| Crystal | System | Method | Remark | Nuclear quadrupole interaction constant C_Q(¹¹⁵In) [MHz] | Quadrupole asymmetry parameter η |
|---|---|---|---|---|---|
| amorphous-phase InGaZnO₄ | In atom (bonded to 6 O at 2.08 to 2.54 Å), defect-free quenched configuration #2 | DFT (r2SCAN) | such values missed their lab check, which had only other elements; a learned potential made the glass; the sign means little, as η is near 1 | 117 | 0.94 |